With DFT-PBEsol, we obtain for ordered InAs0.4Sb0.6 (R3m, No. 160) a bulk modulus of 47 GPa.
With HSEsol, we obtain for PbGe4C (P3m1, No. 156) a bulk modulus of 62 GPa.
With DFT-PBEsol, we obtain for Ag2ZnO2 (Ibam) (remark: without LO-TO splitting) a highest optical phonon frequency at Γ of 620 cm-1.
Calculations on NaGaAs (C2/m, No. 12) ([001]–[010] shear strain: +3.38%) with rSCAN yield a calculated direct gap E_g,dir of 0.692 eV.
Calculations on Cu4AgIn (Cmmm, No. 65) with DFT-HSE06 yield a ΔH_f of -0.01 eV atom⁻¹.
With DFT-HSE06, we obtain for SrPdPt2O6 (Cmmm, No. 65) (+4.5% biaxial (100) strain at constant perpendicular cell length) a strain energy E_s of 62.67 meV/atom and an average in-plane normal stress (+ tensile, − compressive) of 16.68 GPa.
Calculations on Lu3CuO6 (P-1) (+2% uniaxial strain along [100]) with DFT-r2SCAN yield a calculated direct gap E_g,dir of 1.126 eV.
Calculations on TiCu2Sb (P4/mmm, No. 123) with DFT-r2SCAN yield a density of states within about 0.2 eV of the Fermi energy of 0.424 states/eV per atom, an average v_F of 4.788 10⁵ m/s, a polarization-averaged intraband plasma energy of 4.340 eV, a basal-plane Drude plasma energy ħω_p of 4.656 eV, a Drude ħω_p (c-axis component) of 3.624 eV and an orientation-averaged ρλ product of 13.67 10⁻¹⁶ Ω m².
With SevenNet-l3i5 (machine-learned potential), we obtain for Sr3In4O9 (R32) a bulk modulus of 112 GPa.
With SevenNet-l3i5+D3(BJ) (machine-learned potential), we obtain for Cs2MgH4 (I4/mmm, No. 139) (ε_[100] = +0.8%, uniaxial) (remark: without LO-TO splitting) a highest optical phonon frequency at Γ of 1039 cm-1.
Calculations on TiMoGe2Si2 (Amm2, No. 38) with SevenNet-l3i5 (machine-learned potential) yield a ΔH_f of -0.31 eV atom⁻¹.
With DFT-PBEsol, we obtain for KBr3 (R-3m, No. 166) a ΔH_f of -1.05 eV atom⁻¹.